Computed values

| compound | symmetry | method | remark | net moment [μB per atom] |
|---|---|---|---|---|
| Na2Bi2Al3F17 | C2/m | r2SCAN | - | 0.00 |
| cesium niobium sulfide (CsNb3S6) | P-62m | r2SCAN | - | 0.07 |
| behierite (tantalum borate) | - | r2SCANh | - | 0.00 |
| Tl2CO3 | C2/m | r2SCAN+rVV10 | - | 0.00 |
| ytterbium arsenate (YbAsO4) | I41/a | r2SCAN | - | 0.00 |
| hafnium zirconium nitride (Hf2Zr3N6) | C2/m | r2SCAN | - | 0.00 |
| ordered CuBSe0.5S1.5 | C2 | r2SCAN+rVV10 | - | 0.00 |
| barium thulium oxide (Ba3Tm4O9) | R3 | HSE06 | 4f moments left out | 0.00 |
| manganese antimonide (Mn3Sb4) | C2/m | PBE | - | 1.15 |
| BaLaO6RbW | F-43m | r2SCAN | - | 0.00 |
| barium manganese phosphide (Ba7Mn16P16) | P4/mmm | r2SCAN | - | 0.00 |
| EuCoGa2 intermetallic | Cmcm | r2SCAN | - | 1.61 |